Calculated properties

## gaseous Ti(NMe2)2(OH), name: bis(dimethylamido)(hydroxo)titanium
binary-encounter-Bethe (BEB) theory on G0W0 levels//ωB97X-D3(BJ) results
remark: not checked against measurements
Maxwellian electron-impact ionization rate coefficient at T_e = 2 eV: 1.1e-15 m³/s
Maxwellian electron-impact ionization rate coefficient at T_e = 3 eV: 6.8e-15 m³/s
Maxwellian electron-impact ionization rate coefficient at T_e = 5 eV: 3.7e-14 m³/s
Maxwellian electron-impact ionization rate coefficient at T_e = 10 eV: 1.7e-13 m³/s

## gaseous ScHCl2, name: dichlorohydridoscandium
binary-encounter-Bethe (BEB) theory on G0W0 levels//ωB97X-D3(BJ) results
remark: not checked against measurements
Maxwellian electron-impact ionization rate coefficient at T_e = 2 eV: 2.4e-16 m³/s
Maxwellian electron-impact ionization rate coefficient at T_e = 3 eV: 2.3e-15 m³/s
Maxwellian electron-impact ionization rate coefficient at T_e = 5 eV: 1.6e-14 m³/s
Maxwellian electron-impact ionization rate coefficient at T_e = 10 eV: 8.3e-14 m³/s

## gaseous SeBr4, name: selenium tetrabromide
binary-encounter-Bethe (BEB) theory on G0W0 levels//ωB97X-D3(BJ) results
remark: not checked against measurements
Maxwellian electron-impact ionization rate coefficient at T_e = 2 eV: 9.1e-16 m³/s
Maxwellian electron-impact ionization rate coefficient at T_e = 3 eV: 6.9e-15 m³/s
Maxwellian electron-impact ionization rate coefficient at T_e = 5 eV: 4.1e-14 m³/s
Maxwellian electron-impact ionization rate coefficient at T_e = 10 eV: 1.8e-13 m³/s

## gaseous VH3, name: vanadium trihydride
binary-encounter-Bethe (BEB) theory on G0W0 levels//ωB97X-D3(BJ) results
remark: not checked against measurements
Maxwellian electron-impact ionization rate coefficient at T_e = 2 eV: 2.1e-16 m³/s
Maxwellian electron-impact ionization rate coefficient at T_e = 3 eV: 1.7e-15 m³/s
Maxwellian electron-impact ionization rate coefficient at T_e = 5 eV: 1e-14 m³/s
Maxwellian electron-impact ionization rate coefficient at T_e = 10 eV: 4.8e-14 m³/s

## gaseous Se(CF3), name: (trifluoromethyl)selenium
binary-encounter-Bethe (BEB) theory on G0W0 levels//ωB97X-D3(BJ) results
remark: not checked against measurements
Maxwellian electron-impact ionization rate coefficient at T_e = 2 eV: 1.6e-16 m³/s
Maxwellian electron-impact ionization rate coefficient at T_e = 3 eV: 1.4e-15 m³/s
Maxwellian electron-impact ionization rate coefficient at T_e = 5 eV: 9.2e-15 m³/s
Maxwellian electron-impact ionization rate coefficient at T_e = 10 eV: 5.1e-14 m³/s

## gaseous BH2Br, name: bromoborane
binary-encounter-Bethe (BEB) theory on G0W0 levels//ωB97X-D3(BJ) results
remark: not checked against measurements
Maxwellian electron-impact ionization rate coefficient at T_e = 2 eV: 1.5e-16 m³/s
Maxwellian electron-impact ionization rate coefficient at T_e = 3 eV: 1.4e-15 m³/s
Maxwellian electron-impact ionization rate coefficient at T_e = 5 eV: 1e-14 m³/s
Maxwellian electron-impact ionization rate coefficient at T_e = 10 eV: 5.2e-14 m³/s

## gaseous AlMe(AsH3), name: (arsine)(methyl)aluminium
binary-encounter-Bethe (BEB) theory on G0W0 levels//ωB97X-D3(BJ) results
remark: not checked against measurements
Maxwellian electron-impact ionization rate coefficient at T_e = 2 eV: 1.3e-15 m³/s
Maxwellian electron-impact ionization rate coefficient at T_e = 3 eV: 6.8e-15 m³/s
Maxwellian electron-impact ionization rate coefficient at T_e = 5 eV: 3.1e-14 m³/s
Maxwellian electron-impact ionization rate coefficient at T_e = 10 eV: 1.2e-13 m³/s

## gaseous AcOH, name: acetic acid
binary-encounter-Bethe (BEB) theory on G0W0 levels//ωB97X-D3(BJ) results
remark: not checked against measurements
Maxwellian electron-impact ionization rate coefficient at T_e = 2 eV: 7.4e-17 m³/s
Maxwellian electron-impact ionization rate coefficient at T_e = 3 eV: 8.2e-16 m³/s
Maxwellian electron-impact ionization rate coefficient at T_e = 5 eV: 6.9e-15 m³/s
Maxwellian electron-impact ionization rate coefficient at T_e = 10 eV: 4.4e-14 m³/s